Formula	Space group	Theory	Reflectance (450 nm) [%]	Reflectance (550 nm) [%]	Reflectance (633 nm) [%]	Reflectance (650 nm) [%]
Ho2Ti3Si4	P41212	r2SCAN	44	47	47	47
Co1 Fe1 Ti2	P4/mmm	r2SCAN	52	52	54	54
Ge4 Sn2 Te7	R-3m	r2SCAN+rVV10	62	67	64	63
As2 Au2 Ba1	P2_1/m	r2SCAN	41	42	45	45